Simulation summary

HSE06 run on BaV8O16 (P-1) finished: calculated bandgap energy = 1.80 eV
r2SCAN+rVV10 run on orthorhombic Ag2Sn3Sr3 (Cmcm, no. 63) finished: calculated bandgap energy = 0.00 eV
HSE06 run on GaTa3O9 (Pmma) finished: minimum vertical separation between the two lowest conduction bands near the CBM (HSE06, up to 5 eV) = 0.07 eV
r2SCAN run on orthorhombic ordered Sr0.5Ca0.5Cu (Pmma, no. 51) finished: volume per atom = 26.0 Å³/atom
RPBE run on (111) cubic Rh3Sn7 surface (Im-3m, no. 229) (remark: on (111), next to Rh) finished: dissociative adsorption barrier of gas-phase H2 (RPBE) = 1.07 eV, H2 dissociation TS energy (RPBE) = 1.07 eV, dissociative chemisorption energy of H2 with fragments on neighbouring sites at the RPBE level = 0.71 eV
RPBE run on Li5Cu2Ge2 (P-3m1), (0001) surface finished: E_ads(H) from RPBE = 0.45 eV, OH adsorption energy using the revised PBE functional of Hammer, Hansen and Nørskov = -0.67 eV, H adsorption energy minus OH adsorption energy (RPBE) = 1.12 eV